DFT results

compound	symmetry	theory	result
AuPSb<sub>2</sub>	Cm	r²SCAN	density of states at the Fermi level with spin-orbit coupling 0.31 per eV per atom
ZrSn	Pnma	r²SCAN	density of states at the Fermi level with spin-orbit coupling 0.20 per eV per atom
HfTiMnFe	P4mm	r²SCAN	density of states at the Fermi level with spin-orbit coupling 0.94 per eV per atom; spin-orbit-corrected cohesive energy E<sub>coh</sub> 4.73 eV per atom
intermetallic Pd<sub>2</sub>HfGa	Pmmn	r²SCAN	density of states at the Fermi level with spin-orbit coupling 0.59 per eV per atom
intermetallic Ba<sub>2</sub>Rh<sub>3</sub>AgBi<sub>4</sub>	P-4m2	r2SCAN+rVV10	density of states at the Fermi level with spin-orbit coupling 0.65 per eV per atom
O<sub>4</sub>PdSb	Pnc2	r²SCAN	density of states at the Fermi level with spin-orbit coupling 0.24 per eV per atom
Cu5Te6	C2/m	r²SCAN	density of states at the Fermi level with spin-orbit coupling 0.50 per eV per atom
As<sub>4</sub>HfNi<sub>3</sub>PdTi<sub>2</sub>	Pm	r²SCAN	density of states at the Fermi level with spin-orbit coupling 0.16 per eV per atom
BaPtBiAs	Cmcm	r2SCAN+rVV10	density of states at the Fermi level with spin-orbit coupling 0.37 per eV per atom
AgCuOTe	P4/nmm	r²SCAN	density of states at the Fermi level with spin-orbit coupling 0.32 per eV per atom
I<sub>2</sub>PuSbSm	P3m1	r2SCAN+rVV10	density of states at the Fermi level with spin-orbit coupling 0.59 per eV per atom
intermetallic Ta<sub>2</sub>IrPd	P4/mmm	r²SCAN	density of states at the Fermi level with spin-orbit coupling 0.70 per eV per atom
molybdenum manganese platinum nitride MoMn<sub>2</sub>PtN	P4/mmm	r²SCAN	density of states at the Fermi level with spin-orbit coupling 0.72 per eV per atom
silver gold germanide AgAu<sub>6</sub>Ge	P4/mmm	r²SCAN	density of states at the Fermi level with spin-orbit coupling 0.33 per eV per atom
intermetallic Sc<sub>3</sub>Ru<sub>2</sub>Ir	P4/mmm	r²SCAN	density of states at the Fermi level with spin-orbit coupling 0.51 per eV per atom; spin-orbit-corrected cohesive energy E<sub>coh</sub> 5.86 eV per atom
cesium chromium telluride CsCr<sub>3</sub>Te<sub>5</sub>	C2/m	r2SCAN+rVV10	density of states at the Fermi level with spin-orbit coupling 0.21 per eV per atom
intermetallic Ca<sub>3</sub>Pd<sub>4</sub>Sn<sub>2</sub>	C2/m	r²SCAN	density of states at the Fermi level with spin-orbit coupling 0.39 per eV per atom
Mn<sub>3</sub>O<sub>8</sub>Sb	P6<sub>3</sub>mc	r2SCAN+U	density of states at the Fermi level with spin-orbit coupling 0.23 per eV per atom
intermetallic LaPt<sub>2</sub>Al<sub>5</sub>	Immm	r²SCAN	density of states at the Fermi level with spin-orbit coupling 0.27 per eV per atom; spin-orbit-corrected cohesive energy E<sub>coh</sub> 4.98 eV per atom
Rh5Pt7	P-1	r²SCAN	density of states at the Fermi level with spin-orbit coupling 1.50 per eV per atom; spin-orbit-corrected cohesive energy E<sub>coh</sub> 5.22 eV per atom
Sc2Hf5Zr5	C2/m	r²SCAN	density of states at the Fermi level with spin-orbit coupling 1.40 per eV per atom; spin-orbit-corrected cohesive energy E<sub>coh</sub> 5.43 eV per atom
Ac<sub>2</sub>HgIO<sub>8</sub>	C2/m	r²SCAN	density of states at the Fermi level with spin-orbit coupling 0.38 per eV per atom
half-Heusler AuPbSc	-	r²SCAN	density of states at the Fermi level with spin-orbit coupling 0.03 per eV per atom
intermetallic Ta<sub>2</sub>Rh<sub>5</sub>Al	Pbam	r²SCAN	density of states at the Fermi level with spin-orbit coupling 0.13 per eV per atom; spin-orbit-corrected cohesive energy E<sub>coh</sub> 6.41 eV per atom